| crystal | symmetry | system | functional | remark | result |
|---|---|---|---|---|---|
| Ga1 Hg1 Sb1 Te1 | R3m | H at an interstitial site | r²SCAN+rVV10, against HSE06's band edges | - | formation energy of interstitial H⁺ at the valence-band top 1.45 eV |
| Hf1 Si1 Ta1(111) surface | Fmmm | - | DFT (r2SCAN) | - | work function 3.47 eV |
| Bi1 O7 Y3 | Cmcm | - | DFT (r2SCAN) | - | shear modulus 83 GPa; Young's modulus 212 GPa |
| cubic pyrochlore Y2Ge2O7 | - | - | HSE06 with spin-orbit coupling where it matters, at 300 K | - | density-of-states mass of the electrons in HSE06 0.34 mₑ |
| As4 Ga2 Sr3 | C2/c | - | HSEsol | - | volume 26.3 Å³/atom |
| Ag1 In1 S1 Te1 | I212121 | - | hybrid DFT (HSE06) | - | calculated band gap 1.20 eV |
| Sr3MgIrO6 | R-3c | - | DFT (r2SCAN) | - | formation energy -2.50 eV/atom |
| ScAlN2 | Pmc21 | - | r²SCAN+rVV10 | - | net magnetic moment 0.00 μB/atom |
| MgCdS2 | P-4m2 | Na on Mg's site | the study of a defect (r²SCAN, against HSE06's band edges, with one trapped carrier's self-interaction removed) | - | defect's formation energy in mid-gap, under the growth that favours it 0.60 eV |
| F5 Na1 Zn2(021) surface | Cmcm | - | r²SCAN+rVV10 | - | surface energy 0.57 J/m2 |
| Ca26 O54 Pb1 | I4/mmm | - | DFT (r2SCAN) | - | density 3.58 g/cm³; energy above competing phases 107 meV/atom; cohesive energy 4.62 eV/atom |
| Ba1 O16 Ta6 | Amm2 | - | DFT (r2SCAN) | - | density 8.14 g/cm³; energy above competing phases 7 meV/atom; cohesive energy 7.30 eV/atom |
| C2HCl5 | P21/c | - | r²SCAN+rVV10 | - | lattice energy 70.3 kJ/mol; lattice energy without the dispersion term 24.4 kJ/mol |
| Au1 In1 Ni1(011) surface | Imma | - | DFT (r2SCAN) | on (011), O next to In, H to Au and Ni | energy of H2O's fragments side by side in r2SCAN -0.25 eV |
| As2 Ba2 Sn1 | P21/c | - | r²SCAN+rVV10 | - | net magnetic moment 0.00 μB/atom |
| SiF4 | I-43m | - | r²SCAN+rVV10 | - | formation energy -3.40 eV/atom |